Computed values

We ran r2SCAN+rVV10 on W(CO)6 on Si(100)-(2×1) with each dimer atom capped by a single F (coverage 0.85 per nm², intact) and found that its shortest nonbonded distance from adsorbate O to surface Si is 2.99 Å, its largest change in W-C bond length on adsorption is -0.046 Å and its largest change in C-O bond length on adsorption is 0.013 Å.